First-principles data

Crystal; Space group; Case; Theory; Remark; Result
A15 Nb3Sn; Pm-3n; La substituting for Nb, 1 in 24; r²SCAN; -; "cell parameter a 5.346 Å; ⟨dNN⟩ (dopant site, 14-fold coordination) 3.204 Å; volume change per atom 2.370 %"
tetragonal TaMn₂Ge; P4/mmm, tetragonal; -; GGA-PBEsol; -; "cell parameter a 4.085 Å; lattice parameter c 3.070 Å"
monoclinic Ca₅VO₆; C2/m, monoclinic; -; r²SCAN; not the ground state; "cell parameter a 5.764 Å; b-axis lattice constant 9.983 Å; lattice parameter c 5.755 Å"
trigonal CsK₂Br₃; P3̄m1, trigonal; Cl substituting for Br (Cl(Br)) (next to 6 K), 1 in 12; HSE06; -; "cell parameter a 4.841 Å; lattice parameter c 11.96 Å; ⟨dNN⟩ (dopant site, 6-fold coordination) 3.294 Å; volume change per atom -1.117 %"
chalcopyrite cadmium germanium arsenide; -; S substituting for As (S(As)), 1 in 16; r²SCAN; -; "cell parameter a 5.976 Å; lattice parameter c 11.34 Å; ⟨dNN⟩ (dopant site, 4-fold coordination) 2.564 Å; volume change per atom 0.234 %"
monoclinic ScPb₂BiO₆; P2₁/c, monoclinic; Sn substituting for Bi (Sn(Bi)), 1 in 4; r²SCAN; -; "cell parameter a 5.788 Å; b-axis lattice constant 5.831 Å; lattice parameter c 10.05 Å; ⟨dNN⟩ (dopant site, 6-fold coordination) 2.079 Å; volume change per atom -1.244 %"
trigonal Co₂AlSi₂; P3̄m1, trigonal; Pd substituting for Co (Pd(Co)), 1 in 12; r²SCAN; -; "cell parameter a 3.920 Å; lattice parameter c 4.616 Å; ⟨dNN⟩ (dopant site, 11-fold coordination) 2.556 Å; volume change per atom 2.102 %"
hexagonal SrHOI; P6₃mc, hexagonal; -; HSE06; -; "cell parameter a 4.274 Å; lattice parameter c 11.59 Å"
orthorhombic AuAg₄Ga; Amm2, orthorhombic; Al substituting for Ga (Al(Ga)), 1 in 6; r²SCAN; -; "cell parameter a 4.702 Å; b-axis lattice constant 2.919 Å; lattice parameter c 14.92 Å; ⟨dNN⟩ (dopant site, 12-fold coordination) 2.861 Å; volume change per atom -0.203 %"
orthorhombic plutonium tribromide; Cmcm, orthorhombic; La substituting for Pu (La(Pu)), 1 in 6; rVV10; -; "cell parameter a 4.141 Å; b-axis lattice constant 12.66 Å; lattice parameter c 9.222 Å; ⟨dNN⟩ (dopant site, 8-fold coordination) 3.090 Å; volume change per atom 0.687 %"
B1 La1 S3; C2/m, monoclinic; substitutional Zn impurity at the B site, on 1 of 8 sublattice sites; r²SCAN; -; "cell parameter a 10.59 Å; b-axis lattice constant 8.408 Å; lattice parameter c 4.516 Å; ⟨dNN⟩ (dopant site, 4-fold coordination) 2.256 Å; volume change per atom 2.241 %"
monoclinic niobium oxytriiodide; C2, monoclinic; Br substituting for I (Br(I)) (site 3 of 3), 8.33% Br; r2SCAN+rVV10; -; "cell parameter a 14.48 Å; b-axis lattice constant 3.927 Å; lattice parameter c 12.50 Å; mean nearest-neighbor distance dNN of the dopant site 2.458 Å; volume change per atom -1.118 %"
tetragonal strontium titanate; -; Pt substituting for Ti (Pt(Ti)), 1 in 8; r²SCAN; -; "cell parameter a 5.521 Å; lattice parameter c 7.844 Å; ⟨dNN⟩ (dopant site, 6-fold coordination) 1.991 Å; volume change per atom 0.311 %"
hexagonal LiSrP; P6₃/mmc, hexagonal; -; r²SCAN; -; "cell parameter a 4.374 Å; lattice parameter c 8.049 Å"
tetragonal YRuPdSi₂; I4̄m2, tetragonal; -; r²SCAN; -; "cell parameter a 4.058 Å; lattice parameter c 10.03 Å"
tetragonal BaCuAsS₄; I4̄, tetragonal; -; r²SCAN; -; "cell parameter a 6.883 Å; lattice parameter c 7.990 Å"
trigonal Ni₂AuIn₂; P3m1, trigonal; Pd substituting for Au (Pd(Au)) (6-fold site), 1 in 6; r²SCAN; -; "cell parameter a 4.299 Å; lattice parameter c 10.53 Å; ⟨dNN⟩ (dopant site, 6-fold coordination) 2.604 Å; volume change per atom -0.549 %"
monoclinic CsAu₃Se₂; C2/m, monoclinic; -; r²SCAN; -; "cell parameter a 11.07 Å; b-axis lattice constant 6.384 Å; lattice parameter c 5.351 Å; density ρ 7.746 g/cm3; average nearest-neighbor distance 2.680 Å; average distance d_avg from Cs to the 18 nearest atoms 4.057 Å"
triclinic GaAl₂As₂Sb; P1, triclinic; -; r²SCAN; -; "cell parameter a 4.129 Å; b-axis lattice constant 7.154 Å; lattice parameter c 10.92 Å"
monoclinic PtNiSb₄; P2/m, monoclinic; -; r²SCAN; -; "cell parameter a 5.308 Å; b-axis lattice constant 3.973 Å; lattice parameter c 6.410 Å"
C38-type manganese aluminum germanide; -; Ni substituting for Al (Ni(Al)), 1 in 8; r²SCAN; -; "cell parameter a 3.824 Å; lattice parameter c 5.997 Å; ⟨dNN⟩ (dopant site, 9-fold coordination) 2.594 Å; volume change per atom -1.456 %"
monoclinic In₅AlAs₆; C2, monoclinic; Sn substituting for Al (Sn(Al)), 1 in 4; r²SCAN; -; "cell parameter a 6.063 Å; b-axis lattice constant 18.20 Å; lattice parameter c 6.066 Å; ⟨dNN⟩ (dopant site, 4-fold coordination) 2.655 Å; volume change per atom 1.717 %"
rh-indium oxide; -; Sr substituting for In (Sr(In)), 1 in 16; r²SCAN; -; "cell parameter a 5.547 Å; lattice parameter c 14.64 Å; ⟨dNN⟩ (dopant site, 6-fold coordination) 2.443 Å; volume change per atom 1.990 %"
rhombohedral SnZrCl₆; R3̄, rhombohedral; Sb substituting for Sn (Sb(Sn)), 1 in 4; r²SCAN; -; "cell parameter a 6.519 Å; lattice parameter c 18.13 Å; ⟨dNN⟩ (dopant site, 6-fold coordination) 2.761 Å; volume change per atom -0.865 %"
cubic Ta₃Zn₂N; P4₁32, cubic; C substituting for N (C(N)), 1 in 4; r²SCAN; -; "cell parameter a 6.967 Å; ⟨dNN⟩ (dopant site, 6-fold coordination) 2.182 Å; volume change per atom 0.670 %"
orthorhombic MgYGaS₄; Imma, orthorhombic; -; r²SCAN; -; "cell parameter a 7.537 Å; b-axis lattice constant 7.550 Å; lattice parameter c 10.63 Å"
karrooite (MgTi2O5); Cmcm; Co substituting for Ti, 1 in 12; r²SCAN; -; "cell parameter a 3.723 Å; b-axis lattice constant 9.726 Å; lattice parameter c 10.02 Å; ⟨dNN⟩ (dopant site, 6-fold coordination) 1.983 Å; volume change per atom -0.133 %"
γ-Ba₄Ta₂O₉; P6₃/m, hexagonal; Ca substituting for Ba (Ca(Ba)) (site 3 of 3), 1 in 8; r²SCAN; -; "cell parameter a 6.009 Å; lattice parameter c 16.58 Å; ⟨dNN⟩ (dopant site, 6-fold coordination) 2.426 Å; volume change per atom -2.502 %"
Mg2TiO4; P4122; Zr substituting for Ti, 1 in 4; r²SCAN; -; "cell parameter a 6.025 Å; lattice parameter c 8.459 Å; ⟨dNN⟩ (dopant site, 6-fold coordination) 2.088 Å; volume change per atom 2.532 %"
orthorhombic La₃AlO₆; Cmc2₁, orthorhombic; S substituting for O (S(O)) (site 3 of 4), 1 in 24; HSE06; -; "cell parameter a 9.428 Å; b-axis lattice constant 11.87 Å; lattice parameter c 5.668 Å; mean nearest-neighbor distance dNN of the dopant site 2.219 Å; volume change per atom 2.497 %"
tetragonal Sr₂Pt₃AuAs₄; P4̄m2, tetragonal; -; r²SCAN; -; "cell parameter a 4.481 Å; lattice parameter c 10.17 Å"
rhombohedral InCrO₂; R3̄m, rhombohedral; Hg substituting for In (Hg(In)), 1 in 7; GGA-PBEsol; -; "cell parameter a 2.966 Å; lattice parameter c 19.80 Å; ⟨dNN⟩ (dopant site, 2-fold coordination) 2.438 Å; volume change per atom -0.214 %"